DFT results

Within r2SCAN+rVV10, the corundum-structured Al2O3 (0001)/Sb (0001) interface is found to have a spacing of 2.65 Å.

Within r2SCAN+rVV10, V(110) on Y2SiO5(−111) (X2 oxyorthosilicate structure) is found to have a spacing of 1.18 Å.

the WO3 (001)/CuAu (101) interface was studied in r2SCAN+rVV10, where its spacing equals 1.80 Å.

Within r2SCAN+rVV10, the baddeleyite-structured HfO2 (−111)/Cu (001) interface is found to have a spacing of 1.62 Å.

the MoN (10−10)/Y (0001) interface was studied in r2SCAN+rVV10, where its spacing equals 1.60 Å.

Within r2SCAN+rVV10, the YVO4 (110)/Os (0001) interface is found to have a spacing of 1.79 Å.

the tetragonal zirconia-structured ZrO2 (101)/AgMg (110) interface was studied in r2SCAN+rVV10, where its spacing equals 1.97 Å.

the β-gallia-structured Ga2O3 (100)/Cu (111) interface was studied in r2SCAN+rVV10, where its spacing equals 2.35 Å.